formula	space group	functional	result
C34H30N4O2	P-1	r²SCAN+rVV10	electron effective mass m_n* (density of states) 9.0 mₑ; CB effective density of states at room temperature 6.8e+20 per cm³; splitting between the lowest and second-lowest conduction bands 0.04 eV; hole mass 5.3 mₑ; valence-band density-of-states effective mass 4.4 mₑ; effective valence band density of states (300 K) 2.3e+20 per cm³
boron monoselenide (BSe)	P3̄m1	r²SCAN+rVV10	electron effective mass m_n* (density of states) 1.4 mₑ; CB effective density of states at room temperature 4.4e+19 per cm³; splitting between the lowest and second-lowest conduction bands 0.57 eV; hole mass 0.57 mₑ; valence-band density-of-states effective mass 0.87 mₑ; effective valence band density of states (300 K) 2e+19 per cm³
Mg₂MnWO₆	R3	r²SCAN+U	electron effective mass m_n* (density of states) 7.7 mₑ; CB effective density of states at room temperature 5.3e+20 per cm³; energy difference from the first conduction band to the next with the same spin 0.05 eV; hole mass 6.9 mₑ; valence-band density-of-states effective mass 12 mₑ; effective valence band density of states (300 K) 1e+21 per cm³
Fr₃(B₁₂H₁₂)Cl	R3̄m	r2SCAN	electron effective mass m_n* (density of states) 0.41 mₑ; CB effective density of states at room temperature 6.6e+18 per cm³; splitting between the lowest and second-lowest conduction bands 0.71 eV; hole mass 2.7 mₑ; valence-band density-of-states effective mass 16 mₑ; effective valence band density of states (300 K) 1.6e+21 per cm³
ordered Ta₀.₅Nb₀.₅O₂	C2/m	r2SCAN	electron effective mass m_n* (density of states) 1.5 mₑ; CB effective density of states at room temperature 4.6e+19 per cm³; splitting between the lowest and second-lowest conduction bands 0.52 eV; hole mass 2.3 mₑ; valence-band density-of-states effective mass 4.0 mₑ; effective valence band density of states (300 K) 2e+20 per cm³
magnesium dititanate (MgTi₂O₅)	Cmc2₁	r2SCAN	electron effective mass m_n* (density of states) 4.3 mₑ; CB effective density of states at room temperature 2.2e+20 per cm³; splitting between the lowest and second-lowest conduction bands 0.08 eV; hole mass 2.7 mₑ; valence-band density-of-states effective mass 4.9 mₑ; effective valence band density of states (300 K) 2.7e+20 per cm³
RaSrZrSnO₆	F4̄3m	r2SCAN	electron effective mass m_n* (density of states) 0.99 mₑ; CB effective density of states at room temperature 2.5e+19 per cm³; splitting between the lowest and second-lowest conduction bands 0.25 eV; hole mass 2.0 mₑ; valence-band density-of-states effective mass 7.0 mₑ; effective valence band density of states (300 K) 4.7e+20 per cm³
KSbClF₃	Pbca	r2SCAN	electron effective mass m_n* (density of states) 9.2 mₑ; CB effective density of states at room temperature 7e+20 per cm³; splitting between the lowest and second-lowest conduction bands 0.00 eV; hole mass 12 mₑ; valence-band density-of-states effective mass 16 mₑ; effective valence band density of states (300 K) 1.5e+21 per cm³
ordered Mg₀.₂Hg₀.₈S	I4̄m2	r²SCAN+rVV10	electron effective mass m_n* (density of states) 0.072 mₑ; CB effective density of states at room temperature 4.8e+17 per cm³; splitting between the lowest and second-lowest conduction bands 1.81 eV; hole mass 0.80 mₑ; valence-band density-of-states effective mass 1.6 mₑ; effective valence band density of states (300 K) 4.8e+19 per cm³
C20H22Mo2N2O8	P-1	r²SCAN+rVV10	electron effective mass m_n* (density of states) 8.3 mₑ; CB effective density of states at room temperature 6e+20 per cm³; splitting between the lowest and second-lowest conduction bands 1.33 eV; hole mass 34 mₑ; valence-band density-of-states effective mass 17 mₑ; effective valence band density of states (300 K) 1.7e+21 per cm³
calcium hexafluorosilicate (CaSiF₆)	R3̄	r2SCAN	electron effective mass m_n* (density of states) 0.59 mₑ; CB effective density of states at room temperature 1.1e+19 per cm³; splitting between the lowest and second-lowest conduction bands 1.45 eV; hole mass 45 mₑ; valence-band density-of-states effective mass 50 mₑ; effective valence band density of states (300 K) 8.8e+21 per cm³
InAl4Se7	Pmn21	r²SCAN+rVV10	electron effective mass m_n* (density of states) 3.9 mₑ; CB effective density of states at room temperature 1.9e+20 per cm³; energy difference from the first conduction band to the next with the same spin 0.00 eV; hole mass 6.1 mₑ; valence-band density-of-states effective mass 7.0 mₑ; effective valence band density of states (300 K) 4.6e+20 per cm³
Rb₃AlSe₃	C2/m	r²SCAN+rVV10	electron effective mass m_n* (density of states) 0.30 mₑ; CB effective density of states at room temperature 4.2e+18 per cm³; splitting between the lowest and second-lowest conduction bands 1.26 eV; hole mass 4.0 mₑ; valence-band density-of-states effective mass 3.2 mₑ; effective valence band density of states (300 K) 1.4e+20 per cm³
BaGeRuO₅	C2/c	r2SCAN	electron effective mass m_n* (density of states) 1.6 mₑ; CB effective density of states at room temperature 5.3e+19 per cm³; energy difference from the first conduction band to the next with the same spin 0.00 eV; hole mass 3.6 mₑ; valence-band density-of-states effective mass 4.3 mₑ; effective valence band density of states (300 K) 2.2e+20 per cm³
RbCaMnCl₅	C2/c	r²SCAN+U+rVV10	electron effective mass m_n* (density of states) 0.45 mₑ; CB effective density of states at room temperature 7.6e+18 per cm³; energy difference from the first conduction band to the next with the same spin 1.07 eV; exchange splitting between the conduction band minima of the two spin channels 0.11 eV; hole mass 2.7 mₑ; valence-band density-of-states effective mass 1.6 mₑ
NaLiPu2Br8	P2/m	r²SCAN+rVV10	electron effective mass m_n* (density of states) 25 mₑ; CB effective density of states at room temperature 3.1e+21 per cm³; energy difference from the first conduction band to the next with the same spin 0.00 eV; valence-band density-of-states effective mass 31 mₑ; effective valence band density of states (300 K) 4.4e+21 per cm³; ΔE to next VB (same spin) 0.00 eV
KCuO	I4/mmm	r2SCAN	electron effective mass m_n* (density of states) 1.0 mₑ; CB effective density of states at room temperature 2.5e+19 per cm³; splitting between the lowest and second-lowest conduction bands 0.72 eV; hole mass 7.6 mₑ; valence-band density-of-states effective mass 7.6 mₑ; effective valence band density of states (300 K) 5.2e+20 per cm³
Ac₂NpN₂Te₂	C2/m	r²SCAN+rVV10	electron effective mass m_n* (density of states) 0.42 mₑ; CB effective density of states at room temperature 6.9e+18 per cm³; energy difference from the first conduction band to the next with the same spin 0.50 eV; hole mass 0.77 mₑ; valence-band density-of-states effective mass 2.8 mₑ; effective valence band density of states (300 K) 1.2e+20 per cm³
CsMoF₆	Immm	r²SCAN+U	electron effective mass m_n* (density of states) 17 mₑ; CB effective density of states at room temperature 1.8e+21 per cm³; energy difference from the first conduction band to the next with the same spin 0.00 eV; exchange splitting between the conduction band minima of the two spin channels 0.53 eV; valence-band density-of-states effective mass 21 mₑ; effective valence band density of states (300 K) 2.5e+21 per cm³
Sr2CoTeO6	P21/c	r²SCAN+U	electron effective mass m_n* (density of states) 0.43 mₑ; CB effective density of states at room temperature 7.1e+18 per cm³; energy difference from the first conduction band to the next with the same spin 0.71 eV; hole mass 2.9 mₑ; valence-band density-of-states effective mass 2.7 mₑ; effective valence band density of states (300 K) 1.1e+20 per cm³
ZnCN2	R-3m	r2SCAN	electron effective mass m_n* (density of states) 1.5 mₑ; CB effective density of states at room temperature 4.4e+19 per cm³; splitting between the lowest and second-lowest conduction bands 4.40 eV; hole mass 0.86 mₑ; valence-band density-of-states effective mass 8.0 mₑ; effective valence band density of states (300 K) 5.6e+20 per cm³
WBr₃Cl	P1̄	r²SCAN+U+rVV10	electron effective mass m_n* (density of states) 7.3 mₑ; CB effective density of states at room temperature 4.9e+20 per cm³; energy difference from the first conduction band to the next with the same spin 0.11 eV; hole mass 4.8 mₑ; valence-band density-of-states effective mass 5.2 mₑ; effective valence band density of states (300 K) 3e+20 per cm³
PaO(PO₄)	C2/c	r2SCAN	electron effective mass m_n* (density of states) 33 mₑ; CB effective density of states at room temperature 4.8e+21 per cm³; splitting between the lowest and second-lowest conduction bands 0.00 eV; hole mass 3.6 mₑ; valence-band density-of-states effective mass 9.8 mₑ; effective valence band density of states (300 K) 7.7e+20 per cm³
In3HfF9	Cc	r2SCAN	electron effective mass m_n* (density of states) 4.9 mₑ; CB effective density of states at room temperature 2.7e+20 per cm³; splitting between the lowest and second-lowest conduction bands 0.16 eV; hole mass 2.5 mₑ; valence-band density-of-states effective mass 7.0 mₑ; effective valence band density of states (300 K) 4.6e+20 per cm³